[DFT (PBE)] wolframite-type ScTaO4: mean Ta–neighbor distance (6 nearest neighbors) = 2.020 Å
[r2SCAN meta-GGA] TaNb2WO8 [P-1]: mean Ta–neighbor distance (6 nearest neighbors) = 2.040 Å
[DFT (PBE)] HfZr4Ta2N7 [C2/m]: mean Ta–neighbor distance (6 nearest neighbors) = 2.235 Å
[DFT (PBEsol)] LaYTaNbO8 [P2]: mean Ta–neighbor distance (6 nearest neighbors) = 2.021 Å, mean Nb–neighbor distance (6 nearest neighbors) = 2.025 Å
[DFT (PBE)] TaMoO4 [P2_1/c]: mean Ta–neighbor distance (6 nearest neighbors) = 2.035 Å
[DFT (PBEsol)] Y2TaNbO8 [C222]: mean Ta–neighbor distance (6 nearest neighbors) = 1.991 Å
[DFT (PBEsol)] TaNbO5 [C2/m]: mean Ta–neighbor distance (6 nearest neighbors) = 1.985 Å, mean Nb–neighbor distance (6 nearest neighbors) = 1.992 Å
[r2SCAN meta-GGA] TaNbW2O8 [Cmm2]: mean Ta–neighbor distance (6 nearest neighbors) = 2.059 Å